Simulation summary

When a freestanding (100)-oriented nonpolar Pbcn HfO₂ thin film with a thickness of 6 cation layers (planes indexed using lattice constants 4.9, 5.7, 5.2 Å, after adsorption of 2 H₂O on each face of the 30 Å² cell) is calculated with r²SCAN+rVV10 (remark: not checked against measurements), the spacing between cation layers 1 and 2 (counted from the surface, mean of both faces) is 2.460 Å, the spacing between cation layers 2 and 3 (counted from the surface, mean of both faces) is 2.449 Å and the spacing between cation layers 3 and 4 (counted from the surface, mean of both faces) is 2.451 Å.
We ran r²SCAN+rVV10 on an unsupported (100) nanosheet comprising 8 cationic layers of t-ZrO₂ (P42/nmc) (planes indexed using lattice constants 3.6, 3.6, 5.2 Å, after adsorption of 2 H₂O on each face of the 37 Å² cell) (remark: not checked against measurements) and found that its spacing between cation layers 1 and 2 (counted from the surface, mean of both faces) is 1.502 Å, its spacing between cation layers 2 and 3 (counted from the surface, mean of both faces) is 2.012 Å, its spacing between cation layers 3 and 4 (counted from the surface, mean of both faces) is 1.680 Å and its spacing between cation layers 4 and 5 (counted from the surface, mean of both faces) is 1.905 Å.
We ran r²SCAN+rVV10 on a vacuum-separated Hf₀.₅Zr₀.₅O₂ (100) slab containing 6 cation layers and constructed from the monoclinic structure (space group P21/c) (clean (2×1) slab, Hf planes alternating with Zr planes) (remark: not checked against measurements) and found that its spacing between cation layers 1 and 2 (counted from the surface, mean of both faces) is 2.203 Å, its spacing between cation layers 2 and 3 (counted from the surface, mean of both faces) is 2.797 Å and its spacing between cation layers 3 and 4 (counted from the surface, mean of both faces) is 2.245 Å.